DFT results

We ran r2SCAN on HSE06 geometries on an Al vacancy defect (VAl) in θ-alumina (No. 12) (charge +1, spin 1, on the Al site with 4 O at a mean 1.77 Å, about C1 symmetry, nucleus: Al with 5 O at 1.79 to 1.95 Å, part of the defect, 3.49 Å from the atom with the most spin) (remark: the state is in doubt; the isotropic part lacks core polarization) and found that its ²⁷Al isotropic hyperfine coupling constant is -1.74 MHz and its axial hyperfine coupling constant b of ²⁷Al with A∥ = a + 2b is 0.51 MHz.
When the reaction O-H* + (O)2Zr(NMe2)2* → (O)3Zr(NMe2)* + HNMe2 (later ligand exchange; following O-H* + Zr(NMe2)4 → O-Zr(NMe2)3* + HNMe2 and then O-H* + O-Zr(NMe2)3* → (O)2Zr(NMe2)2* + HNMe2; the grafted Zr is bonded to four O of the surface) on hydroxylated monoclinic ZrO2(-111), with 4.5 bridging OH per nm² (1.33 nm² cell) is calculated with r2SCAN+rVV10 (remark: may be largely strain), the d(Zr-O) of the new bond, product is 2.01 Å.
When the initial uptake of Hf(NO3)4 with no inhibitor on amorphous MoO3 with 4.1 OH per nm² (a model of molybdenum's native oxide) versus amorphous SiO2 with 4.1 OH per nm² (precursor at 10 Pa) is calculated with transition-state theory on r2SCAN+rVV10 (no better than guessing on published processes) (remark: this method missed its lab check on sticking probabilities; first steps on ideal surfaces, not a film's selectivity; one patch of a glass that a learned potential made; the limits are for a further step that takes 1 s or no time; the slab has a lower form; this approach missed its lab check on selectivity), the lower bound of log10 of the oxidized-Mo-to-SiO$_2$ uptake-rate ratio at 150 °C is 0.0 and the upper estimate of the log10 relative uptake rate, surface-oxidized Mo versus SiO$_2$, at 150 °C is 1.8.
When Li at the Ga position (LiGa) in CuAu-I GaAlAs$_2$ (an ordered alloy) is calculated with r2SCAN with HSE06 band edges (remark: a further charge may be stable), the highest thermodynamically stable charge state is 0.00 e and the lower end of the stable charge-state range is -2 e.
When the reaction [C4H7O]* + Ru(tmm)(CO)3 → [C4H7O]Ru(tmm)(CO)2* + CO (Ru(tmm)(CO)3 = tricarbonyl(trimethylenemethane)ruthenium) at a full inhibitor layer of butanal (bound by butanal → C4H7O* + ½ H2; 4.0 per nm²), less one molecule per cell, on clean (110) surface of tungsten (1.48 nm² cell, gas at 10 Pa) is calculated with transition-state theory on r2SCAN+rVV10 (remark: not checked against measurements; from a constrained structure, not a true saddle; the product can fall back, so it assumes a further step that takes 1 s; with estimated vibrations), the log10(r$_{net}$ / s⁻¹) per site at 150 °C, competing reactions neglected is -5.1, the log10(r$_{net}$ / s⁻¹) per site at 250 °C, competing reactions neglected is -6.0 and the log10(r$_{net}$ / s⁻¹) per site at 350 °C, competing reactions neglected is -5.0.
When the Al-doped Σ7(111) twist grain boundary in fcc Cu (one solute atom per 1.16 nm²) is calculated with RPBE (remark: the same calculation in r2SCAN missed its lab check), the minimum segregation energy over all sites, relative to a substitutional site in bulk Cu (negative if bound) is -0.05 eV.
We ran r2SCAN+rVV10 on pseudomorphic Ir on Ta(110) (3 monolayers) and found that its vacuum level relative to the Fermi level is 5.62 eV, its shortest distance between the first layer and substrate Ta atoms is 2.63 Å, its q$_{Bader}$ per atom (first layer) is -0.58 e, its magnitude of the Hirshfeld spin population N↑ − N↓ per atom in the top layer is 0.00 Bohr magnetons and its first moment of the top layer's d-projected DOS relative to E$_F$ is -1.92 eV.
When the gas-phase dissociative ionization e⁻ + TeF6 → TeF5 + F⁺ + 2 e⁻ is calculated with PBE0-D3(BJ)//ωB97X-D3(BJ) (remark: not checked against measurements), the 0 K thermochemical threshold energy is 21.45 eV.